Ti<sub>i</sub> in 4H-carborundum (4H polytype, charge +3, spin 1/2, about Cs symmetry, nucleus: Ti with 6 C at 1.96 to 2.42 Å and 6 Si at 2.23 to 2.54 Å, part of the defect and with the most spin) was studied in PBEsol on HSE06 geometries (remark: not checked against measurements; a mean over unlike nuclei or directions), where its quadrupole coupling eQVzz/h of ⁴⁷Ti equals 34.0 MHz.

Within PBE0-D4//rev-vdW-DF2, bulk solid InBr<sub>3</sub> (layered structure, space group C2/m, 2 formula units per primitive cell) (remark: the same calculation in rev-vdW-DF2 missed its lab check on differences between like compounds; melting and decomposition are ignored; the volume may be wrong, to judge by measurements) is found to have a log10 of the vapor pressure in Pa (25 °C) of -10.2, a log10 of the vapor pressure in Pa (200 °C) of -0.8, a log10 of the vapor pressure in Pa (250 °C) of 0.7, a log10 of the vapor pressure in Pa (300 °C) of 2.1 and a sublimation temperature at a vapor pressure of 1 Torr of 576 K.

an isolated pair of neutral H and P atoms (lowest electronic state found, relative to the separate atoms) was studied in scalar-relativistic MP2 (remark: not checked against measurements), where its interaction energy (1.2 Å apart) equals -2.195 eV.

Interstitial Cu in monoclinic ZrO2 (P21/c) (in the lowest form on its migration path) was studied in DFT (PBEsol) (remark: a rival form or path lies close; the supercell may bias an open shell's anisotropy; not checked against measurements), where its lowest principal value of the elastic dipole (positive if it expands the crystal) (charge +2, Fermi level at the valence band top) equals 0.9 eV, its middle principal value of the elastic dipole (positive if it expands the crystal) (charge +2, Fermi level at the valence band top) equals 7.9 eV and its highest principal value of the elastic dipole (positive if it expands the crystal) (charge +2, Fermi level at the valence band top) equals 11.3 eV.

The reaction Ti-O + NH3 → Ti-NH2 + H-O of one molecule with one Ti-O bond in amorphous TiO2 (at one 2.02 Å bond picked as typical, with the attacked Ti bonded to 6 O, and the leaving O to 3 Ti at angles of 109° and 129° to the bond) was studied in rev-vdW-DF2 on r2SCAN+rVV10 geometries (remark: barely checked against measurements; a learned potential made the glass; other bonds change too; probably about 0.2 eV too low, to judge by coupled cluster on molecules; the search is unsure in glasses with a metal; the attacked bond doesn't fully break), where its transition-state energy (relative to the free gas and the empty glass) equals 2.51 eV and its activation barrier (from the molecule's lowest state beside the bond) equals 0.95 eV.

The reaction Si2H6 → SiH2(SiH3)* + H* (opening one of the surface's Si-Si bonds) on H–Si(110) (every top-layer Si singly H-terminated) (1.25 nm² cell, gas at 10 Pa) was studied in transition-state theory on r2SCAN+rVV10 (remark: this method missed its lab check on sticking probabilities; the product can fall back, so it assumes a further step that takes 1 s; with estimated vibrations), where its log10 of the net rate per site in s⁻¹, ignoring competing reactions (150 °C) equals -26.2, its log10 of the net rate per site in s⁻¹, ignoring competing reactions (250 °C) equals -21.1, its log10 of the net rate per site in s⁻¹, ignoring competing reactions (350 °C) equals -19.0 and its log10 of the net rate per site in s⁻¹, ignoring competing reactions (450 °C) equals -18.0.

the acid dissociation [Fe(C<sub>6</sub>H<sub>6</sub>O<sub>7</sub>)(H<sub>2</sub>O)<sub>4</sub>]⁺(aq) ⇌ [Fe(C<sub>6</sub>H<sub>5</sub>O<sub>7</sub>)(H<sub>2</sub>O)<sub>3</sub>](aq) + H<sub>2</sub>O + H⁺(aq) (ligand, in any protonation state: citrate) was studied in PBE0-D3(BJ)/SMD//B3LYP-D4 with 12 explicit outer waters (remark: the same calculation in ωB97M-V/SMD missed its lab check; the method's mean absolute error on like measurements is 2.2 log units), where its pKa at 25 °C equals 0.5.

Br substituting for one Ni atom at a depth of 2.1 Å in Al/Ni-terminated NiAl(110) was studied in BEEF-vdW on rescaled rev-vdW-DF2 geometries (remark: the same calculation in rev-vdW-DF2 missed its lab check on pure metals; metastable, as a structure with a displaced host atom lies over 1 eV lower), where its substitution energy (Br taken from gaseous HBr minus ½ H2, Ni returned to ferromagnetic solid Ni) equals 4.32 eV and its segregation energy (from the like site 4.2 Å deep, negative if this site is favored) equals -0.79 eV.